Calculated properties

rev-vdW-DF2 predicts that Al(Me-amd)(C$_2$H$_5$) on NiAl(110), mixed Al/Ni termination (Me-amd: N,N'-dimethylacetamidinate) has a shortest Al-Ni distance (adsorbate Al, surface Ni) of 2.34 angstrom, a shortest adsorbate-surface Al-Al bond length of 2.97 angstrom, a shortest N-Al distance (adsorbate N, surface Al) of 2.23 angstrom, a longest Al-C bond length in the adsorbate of 2.45 angstrom, a maximum C–C bond distance in the adsorbate of 1.53 angstrom and a longest Al-N bond length in the adsorbate of 2.03 angstrom.